| Formula | Method | Remark | Static dielectric constant |
|---|---|---|---|
| amorphous 44.2TiO2-39.5ZrO2-16.3Ta2O5 (mol%) | r2SCAN meta-GGA | a learned potential made the glass | 23.4 |
| amorphous 70.9In2O3-10.9Al2O3-18.2SnO2 (mol%) | r2SCAN meta-GGA | a learned potential made the glass | 15.2 |